Within PBEsol, Cu₂NbVO₆ in R3 (remark: doubtful: the cell and its end members may not have kept one structure) is found to have an E_mix (ref. CuVO₃ and CuNbO₃, both R-3) of 1.701 meV/atom.